DFT results

| crystal | space group | system | method | remark | result |
|---|---|---|---|---|---|
| intermetallic NbAl<sub>3</sub> | I4/mmm | oxygen trapped by the aluminum vacancy, lowest in energy of the symmetry-distinct Al sites | PBEsol on rescaled r2SCAN geometries | not checked against measurements; includes the vacancy's move to another kind of site | log10 of the vacancy-to-host-atom ratio at which half of the oxygen is trapped at 100 °C -8.6; log10 of the vacancy-to-host-atom ratio at which half of the oxygen is trapped at 400 °C -5.2; log10 of the vacancy-to-host-atom ratio at which half of the oxygen is trapped at 800 °C -3.6 |
| Ir/Ir(111), single adatom at an A-type step with alternating Ir and Sn edge atoms | - | - | transition-state theory on PBEsol with r2SCAN+rVV10's prefactor | the same calculation in r2SCAN+rVV10 missed its lab check on barriers; the adatom is metastable, as it's lower once it enters or rearranges the surface; the added element's arrangement is assumed | terrace hopping rate per path at 25 °C 740000 s⁻¹; terrace hopping rate per path at 100 °C 1.5e+07 s⁻¹; terrace hopping rate per path at 250 °C 4.6e+08 s⁻¹; terrace hopping rate per path at 400 °C 3.1e+09 s⁻¹ |
| a-SiO<sub>2</sub> surface at a coverage of 4.1 OH/nm² | - | band of the antisymmetric C-H stretch of CH3 bonded to N (the higher in wavenumber of 2 such; 3 modes per cell) at the reacting site before the step O-H* + O-Hf(NEtMe)3* → (O)2Hf(NEtMe)2* + HNEtMe (earlier: Hf(NEtMe)4 binds at O-H and loses NEtMe as HNEtMe), 1.5 nm² per periodic cell | rev-vdW-DF2 | one small patch, and a learned potential made the glass | mean bond length ⟨r⟩ of the stretching bonds 1.102 Å |
| Ne–Sb pair (neutral atoms, isolated) | - | lowest-energy electronic solution found | scalar-relativistic r2SCAN | - | ε<sub>HOMO</sub>(R = 0.5 Å) -4.66 eV; ε<sub>HOMO</sub>(R = 0.6 Å) -4.27 eV; ε<sub>HOMO</sub>(R = 0.7 Å) -4.34 eV; ε<sub>HOMO</sub>(R = 0.8 Å) -5.23 eV; ε<sub>HOMO</sub>(R = 0.9 Å) -4.67 eV; ε<sub>HOMO</sub>(R = 1 Å) -4.15 eV |
| substitutional P at a site 2.1 Å below the Ru(0001) surface | - | - | rev-vdW-DF2 | this method missed its lab check on pure metals | formation energy of substitutional P at the Ru site relative to PH<sub>3</sub>(g) − 3/2 H<sub>2</sub>(g) and Ru(s) 0.00 eV; energy change on moving the impurity to this site from an equivalent site 4.2 Å below the surface -0.27 eV |
| Si(100)-2×1 surface saturated with H–Si–Si–OH dimers, all oriented the same way within a row | - | surface Si atom (bonded to O and 2 Si, and to O of the adsorbate; 1.4 Å below the adsorbate-free surface's top heavy atom) beside reacted MeSO3H (split into CH4O2S (with no bond to the surface) and O (on Si)), coverage 0.85 × 10¹⁴ cm⁻² | r2SCAN on r2SCAN+rVV10 geometries | other products may be lower | Bader charge on Si in the ground state 1.71 e; atoms-in-molecules (AIM) charge on Si with the core vacancy present and its charge counted 0.90 e |
| Ge(100)-2×1 saturated with one OH and one H per dimer (OH groups aligned on one side of the row) | - | band of the O-H stretch of OH bonded to Ge (the higher in wavenumber of 2 such; one mode per cell) at the reacting site after the step O-H* + HfCl4 → O-HfCl3* + HCl, 1.3 nm² per periodic cell | r2SCAN+rVV10 | the product may have lower forms | harmonic frequency 3769 cm-1; Morse-estimated fundamental ν<sub>01</sub> 3582 cm-1; harmonic band position after H → D exchange 2744 cm-1 |
| the gas-phase dissociative electron attachment e⁻ + LaCl2 → LaCl + Cl⁻ | - | - | ωB97M-V//ωB97X-D3(BJ) | not checked against measurements; a ground state's spin is unsure; spin-contaminated | thermochemical reaction threshold ΔE(0 K) 1.60 eV |
| amorphous In-Ga-O with In:Ga = 3:1 | - | In atom (bonded to 5 O at 2.07 to 2.29 Å) (the higher in coupling of 2 such), pristine, quenched model 2 | HSE06 on r2SCAN geometries | such values missed their lab check, which had only other elements; a learned potential made the glass | indium-115 quadrupolar coupling C_Q 238 MHz |
| reaction cyclo[CCHCH2CHCHCHCHCH]* → CHCHCHCHCHCH2CHC* on Al-terminated θ-CuAl2(001) | - | - | harmonic transition-state theory on r2SCAN+rVV10//rev-vdW-DF2 | the same calculation in rev-vdW-DF2 missed its lab check on barriers | log10(k<sub>1</sub>/s⁻¹), forward step, T = 200 °C 0.6; log10(k<sub>1</sub>/s⁻¹), forward step, T = 300 °C 2.9; log10(k<sub>1</sub>/s⁻¹), forward step, T = 400 °C 4.4; lg(k<sub>rev</sub>/s⁻¹) at 300 °C -2.9 |
| polar orthorhombic (Pca21) HfO2 with Gd on 12.5% of the cation sites and Ta on 12.5% of the cation sites | - | stress-free, one quasi-random Hf24Gd4Ta4O64 cell | PBEsol | not checked against measurements | a-axis lattice parameter 5.252 Å; lattice parameter b 5.052 Å; lattice constant c 5.075 Å |
| gaseous C2F5COF | - | name: pentafluoropropionyl fluoride | B2GP-PLYP-D3(BJ)//ωB97X-D3(BJ) | - | vertical ionisation energy (VIE) 12.98 eV; IP_ad 12.15 eV; adiabatic electron affinity 0.66 eV |
| elementary step CH3CH2C(O)CCHCHCH* + * → CH3CH2C(O)CCHCHC* + H* on Co(0001) | - | - | r2SCAN+rVV10//rev-vdW-DF2 | the same calculation in rev-vdW-DF2 missed its lab check; its magnetic state may differ from rev-vdW-DF2's | activation barrier relative to the adsorbed reactant 0.59 eV |
| Σ3 (111)[1-10] symmetric tilt grain boundary in CsCl-type IrAl | - | pulled along its normal at 0 K with the lateral lattice held, 32-site bicrystal 4.2 Å across at its narrowest with boundaries 14 Å apart, 450 eV cutoff, strain counted from the clean bicrystal's length | r2SCAN | - | distance between the Al-Ir neighbours that the load stretches most (at the highest stress) 3.65 Å; radius of the largest void, to the nearest nucleus (at the highest stress) 2.3 Å; largest lateral slip between neighbouring atoms (at the highest stress) 0.0 Å |
| LaF<sub>3</sub> (0001) | - | reaction La* + 3 F* + CH3OH(g) → La vacancy + LaF2(OCH3)(g) + HF(g) at a top La atom (originally bonded to 9 F), 1.33 nm² slab cell | rev-vdW-DF2//r2SCAN+rVV10 | r2SCAN+rVV10 missed its lab check on which materials etch | energy change of the overall reaction per etched atom 5.92 eV |
| gas-phase reaction Si(CH3)3(N(C(CH3)(NCH(CH3)2))(CH(CH3)2)) → Si(CH3)3(N(C(CH3)(N))(CH(CH3)2)) + CH3CHCH3 | - | - | ωB97M-V//PBE0-D3(BJ) | not checked against measurements | molar reaction enthalpy at 298 K 317.1 kJ mol⁻¹ |
| monoclinic HfO<sub>2</sub> | P2<sub>1</sub>/c | oxygen divacancy, charge -1, spin 1/2, on the O site with 4 Hf at a mean 2.20 Å and the O site with 4 Hf at a mean 2.20 Å, about Ci symmetry, nucleus: O with 3 Hf at 2.04 to 2.13 Å, 3.69 Å from the atom with the most spin, mean of 2 alike | PBEsol on HSE06 geometries | - | a<sub>iso</sub>(¹⁷O) -2.63 MHz; ¹⁷O anisotropic hfi parameter (A∥ − a)/2 -0.37 MHz; ¹⁷O quadrupole coupling constant -0.47 MHz; integrated spin magnetization in the atom's Voronoi volume 0.014 electrons |
| Cl-covered Mo(100) at a coverage of 7.6 Cl atoms/nm², starting from the clean surface | - | 0.79 nm² slab cell | r2SCAN+rVV10 | r2SCAN+rVV10's magnetism here may be an artefact; this method missed its lab check on level shifts | electronic work function 5.27 eV; Φ(modified) − Φ(unmodified) 1.12 eV |
| amorphous In-Ga-O with In:Ga = 1:5 | - | Ga atom (neighbours O at 1.82, 1.86 and 1.95 Å; nearest metal Ga at 2.79 Å; 1.83 Å from the defect) with the most spin in its sphere at an O vacancy (charge +1; the missing O was bonded to 3 Ga; nearest metals Ga at 1.8 Å, Ga at 2.2 Å, Ga at 2.2 Å, Ga at 2.7 Å and Ga at 3.4 Å) | r2SCAN | not checked against measurements; a learned potential made the glass; this method's Ga and In couplings were 30 to 70% too small in two measured radicals; the isotropic part lacks core polarization; this form is never the stable one in HSE06 | ⁶⁹Ga Fermi-contact hyperfine constant 3151 MHz; smallest-magnitude ⁶⁹Ga A-tensor principal value 3076 MHz; ⁶⁹Ga HFC tensor principal value of intermediate magnitude 3079 MHz; principal ⁶⁹Ga HFCC (largest in magnitude) 3298 MHz |
| aqueous oxidation of the Si-Si bond of SiH2(OH)-SiH2PH2 (a cluster model of phosphorus-doped silicon) by peracetic acid | - | reactants plus 3 explicit H2O, etchant conc. 1 M, multistep oxidative route | ωB97M-V/SMD//B3LYP-D4 | this method missed its lab check | reactant complex (RC) electronic energy relative to infinitely separated reactants -35.7 kJ mol⁻¹; relative electronic energy of TS1 (Si–O formation and 2 H transfers, separated reactants taken as zero) 19.4 kJ mol⁻¹; ΔE<sub>elec</sub> of the intermediate (adduct) vs. separated reactants 5.2 kJ mol⁻¹; electronic energy of the second transition state relative to the separated reactants (Si-O forms, Si-Si breaks and O-O breaks) 17.0 kJ/mol; ΔE<sub>elec</sub> of the product complex vs. separated reactants -590.9 kJ mol⁻¹ |
| amorphous In-Ga oxide (In:Ga = 1:1) | - | Ga atom (bonded to 4 O at 1.83 to 1.94 Å), defect-free, quenched sample 1 | r2SCAN | such values missed their lab check; a learned potential made the glass | ⁷¹Ga quadrupole coupling constant (C_Q) 12.9 MHz; asymmetry parameter η of the electric field gradient tensor 0.27 |
| an extra O atom in amorphous W2C | - | mean over cells, without zero-point energy | PBEsol on rescaled r2SCAN geometries | not checked against measurements; an unconverged hop may be higher; for H in metallic glasses such barriers are mostly above the measured ones; a learned potential made the glass | per-atom permeation barrier with respect to gaseous triplet O<sub>2</sub> 0.29 eV; activation energy for diffusion 2.41 eV |
| interstitial molecular O<sub>2</sub> in amorphous In-Ga-Zn-O with In:Ga:Zn of 5:1:3 | - | - | HISS | a learned potential made the glass; not checked against measurements, and a related check on crystals missed; the sites that gave a value needn't be typical | standard deviation over sites beside voids of the effective correlation energy U 0.29 eV |
| B-Ta<sub>2</sub>O<sub>5</sub> | - | Mo substitutional on Ta | HSE06 | a charge may not be stable | lowest stable net charge -3 e |
| Ga dangling bond (backed by two As and one O) with Si in place of the Ga near the interface of Al2O3 on cation-terminated In0.5Ga0.5As(001) | - | d = 0.4 Å into In<sub>0.5</sub>Ga<sub>0.5</sub>As, measured from interface 1 (Al<sub>2</sub>O<sub>3</sub> on the upper, cation-terminated (001) face of In<sub>0.5</sub>Ga<sub>0.5</sub>As) | HSE06 | one site in one model; a metastable level; a nearby site is lower; a lower state of another sort isn't counted; this method missed its lab check | -1/-2 trap level above the In<sub>0.5</sub>Ga<sub>0.5</sub>As valence band edge 0.42 eV |
| SiCl4 adsorbed on Si-terminated PtSi(011) (axes b < a < c) | - | - | rev-vdW-DF2 | this method missed its lab check on binding energies | free energy of adsorption with harmonic vibrational contributions at 200 °C and 10 Pa 0.79 eV; free energy of adsorption with harmonic vibrational contributions at 300 °C and 10 Pa 1.02 eV; free energy of adsorption with harmonic vibrational contributions at 400 °C and 10 Pa 1.24 eV |
| Ca-substituted polar orthorhombic HfO<sub>2</sub> with Ca on 3.12% of cation sites and 1.56% of the O sites vacant to compensate it | - | (111) thin film under +3% epitaxial strain, equal biaxial, one Hf<sub>31</sub>CaO<sub>63</sub> SQS supercell, single-domain, Cartesian 1 along the longest lattice vector of the polar cell, 3 along +P with fluorite as the zero of polarization | r2SCAN | not checked against measurements; functionals disagree widely | substrate-clamped piezoelectric constant d<sub>33</sub>,f in the out-of-plane direction 1.31 pm/V |
| amorphous TiO<sub>2</sub> with 4.1×10¹⁴ OH/cm² | - | reaction MoCl5 → MoCl4* + Cl* at a full inhibitor layer of acetylacetone (enol) (bound by Hacac + OH* → C5H7O2* + H2O; 2.0 per nm²), in-plane cell area 1.46 nm² | optB88-vdW//r2SCAN+rVV10 | not checked against measurements; from a constrained structure, not a true saddle; one patch of a glass that a learned potential made; the top may be a constrained point on the way into the layer | apparent barrier (transition state vs. separated reactants) -1.01 eV; ΔE<sub>TS</sub> = E<sub>TS</sub>(with inhibitor) − E<sub>TS</sub>(without inhibitor), best site on each surface 0.29 eV |
| amorphous In-Ga-O with In:Ga = 1:2 | - | O atom (bonded to 1 In and 3 Ga; 3.07 Å from the defect) at interstitial H (charge +1; as a hydroxyl; nearest metals Ga at 2.4 Å, Ga at 2.4 Å, Ga at 2.7 Å, Ga at 2.8 Å and Ga at 3.0 Å) | LAK on r2SCAN geometries | such values missed their lab check; a learned potential made the glass; includes a lasting rearrangement of the glass | C_Q(¹⁷O) 3.65 MHz |
| beta-brass (CuZn) | Pm-3m | r2SCAN structure | LAK | - | ballistic conductance per unit area across the (001) plane 1.03 ×10¹⁵ S/m²; ballistic conductance per unit area across the (110) plane 1.02 ×10¹⁵ S/m²; ballistic conductance per unit area across the (111) plane 1.08 ×10¹⁵ S/m² |
| aqueous-phase Si–O bond scission by H<sub>3</sub>PO<sub>4</sub> + H<sub>3</sub>O⁺ in the SiO<sub>2</sub> model cluster Si(OSiH<sub>3</sub>)(OH)<sub>2</sub>-OSiH<sub>3</sub> | - | 3 additional explicit water molecules, 1 M preassociated etchant, associative pathway | PBE0-D3(BJ)/SMD//B3LYP-D4 | this method missed its lab check | Gibbs free energy of the reactant complex relative to the separated reactants at 25 °C 12.8 kJ mol⁻¹; ΔG‡(TS1) vs. separated reactants (Si–O formation, 25 °C) 63.3 kJ mol⁻¹; ΔG of the first intermediate (adduct) vs. separated reactants at 25 °C 51.0 kJ mol⁻¹; Gibbs free energy change from the isolated reactants to the second transition state (hydrogen transfer) at 25 °C 58.5 kJ mol⁻¹; Gibbs energy ΔG of the 2nd intermediate (addition complex) relative to the infinitely separated reactants at 25 °C 61.0 kJ mol⁻¹; Gibbs free energy change from the separated reactants to the product complex at 25 °C 28.2 kJ mol⁻¹ |
| Rh | Fm-3m | Re solute atom at an Rh lattice site, coherent TB on (111), | RPBE on r2SCAN geometries | not checked against measurements | ΔE<sub>seg</sub> (site adjacent to the fault plane, nearest position, negative = segregation favored) -0.057 eV; segregation energy at the lowest-energy site near the fault (negative = bound) -0.062 eV |